First-principles data

Si3GeO8 (space group No. 81) by HISS => theoretical band gap 8.29 eV
LaYV2O8 (space group No. 82) by optB86b-vdW => electron band mass 2.13 m₀
PtPdCd (space group No. 12) by r²SCAN (remark: without LO-TO splitting) => top zone-centre optical mode 190 cm-1
MoPt2-type WPt2, pressure: 8 GPa by rev-vdW-DF2 => lowest optical phonon frequency at Γ (imaginary shown as negative) 115.0 cm-1
Pt2AgZn (space group Pmm2) by HSE12 => theoretical band gap 0.00 eV
triclinic CaGe2O5, +2% isotropic strain within the (100) plane by HSE => theoretical smallest direct gap 4.273 eV, mean biaxial stress (tension positive) 5.729 GPa
Ba2SnOS3 (space group Immm) by HSE => K_0 62 GPa
Li2HfWO6 (space group No. 148) by PET-OMAD-S (machine-learned potential) => lowest optical phonon frequency at Γ (imaginary shown as negative) 112.4 cm-1
H4NF (space group P-43m), +4.5% shear strain between [110] and [001] by TPSS => theoretical band gap 6.89 eV
ScRhZnAu (space group No. 47) by r²SCAN => density of states within about 0.2 eV of the Fermi energy 0.467 states/eV per atom, average Fermi velocity 5.073 10⁵ m/s, polarization-averaged intraband plasma energy 5.082 eV, orientationally averaged ρλ figure of merit 12.25 10⁻¹⁶ Ω m²
TiIrGeSi (space group P4mm) by r²SCAN => product of resistivity and electron mean free path in the ab plane 12.40 10⁻¹⁶ Ω m², ρ × λ parallel to the c axis 12.04 10⁻¹⁶ Ω m²
B19′ NiTi, -1% strain applied along the [100] axis by PET-OMAD-S (machine-learned potential) => lowest optical phonon frequency at Γ (imaginary shown as negative) 157.7 cm-1
MgTe (magnesium telluride) (space group No. 225), (111) in-plane biaxial strain of +4.5%, no out-of-plane cell relaxation by r²SCAN => ⟨d_NN⟩ 3.062 Å, smallest first-neighbour distance of magnesium 3.062 Å, maximum distance from Mg to its first-shell neighbors 3.062 Å
HfMoZrCN2 (space group Cmcm), at 4 GPa by TM => density of states within about 0.4 eV of the Fermi energy 0.532 states/eV per atom
Sc2Si (space group No. 164) by rVV10 => density of states within about 0.2 eV of the Fermi energy 1.391 states/eV per atom, average Fermi velocity 1.873 10⁵ m/s
GeSiO4 (space group No. 65), -0.8% isotropic strain within the (010) plane by rigid-ion Morse (force field) => E_strain 2.530 meV per atom, mean biaxial stress (tension positive) -5.802 GPa
MgO (magnesium oxide) (space group No. 176) by GGA-PBEsol => K_0 96 GPa; vs observed: MgO (phase not stated): bulk modulus = 163.9 GPa (single crystal, 173 K, from single-crystal elastic constants)
Ti2Ni2Cu2InAl (space group No. 115) by PET-OMat-S (machine-learned potential) => enthalpy of formation -0.37 eV/atom
TiPtO4 (space group I41md) by GGA-PBEsol => V/N 10.6 Å³ per atom
Ca2FeCo3Si2P2 (space group No. 5) by GGA-PBEsol => V/N 14.0 Å³ per atom
V2Al3Zn3 (space group No. 21) by r²SCAN (remark: doubtful: the cell and its end members may not have kept one structure) => alloy formation enthalpy from the I4/mmm parent compounds VAl3 and VZn3 9.862 meV per atom
MgZnGeSe2S2 (space group No. 5) by r²SCAN => enthalpy of formation -0.84 eV/atom
Fr3CsBr4Cl4 (space group No. 38) by HSE => K_0 7 GPa
AgBiO2 (space group No. 12) by HSE => frequency of the highest optical mode at Γ in the computed cell 605.2 cm-1
MgSc2SnN4 (space group No. 121) by GGA-PBEsol => harmonic average of the effective mass of holes over crystal directions 1.646 m₀, G_H 46.41 GPa, VRH Young's modulus 124.9 GPa, C11 166.2 GPa, C12 119.5 GPa
La2PtRhP2 (space group No. 187) by r²SCAN => ρ_ab (phonon-limited, 300 K) 23.27 μΩ-cm, c-axis ρ_e-ph at 300 K 691.3 μΩ-cm, λ 0.365, 300 K electron mean free path 7.826 nm
InAlAsP (space group No. 17) by GGA-PBEsol (remark: without LO-TO splitting) => top zone-centre optical mode 392 cm-1
Nb2Cr3Mo (space group No. 166) by GGA-PBEsol (remark: without LO-TO splitting) => top zone-centre optical mode 402 cm-1
MgCd3HgSeTe4 (space group No. 8) by r²SCAN => electron band mass 0.10 m₀
MgPtCuIn (space group No. 216) by HSE (remark: without LO-TO splitting) => top zone-centre optical mode 252 cm-1
InAl3Sb4 (space group No. 215) by GGA-PBEsol => theoretical band gap 0.84 eV
Zr5C (space group No. 166) by r²SCAN (remark: without LO-TO splitting) => top zone-centre optical mode 574 cm-1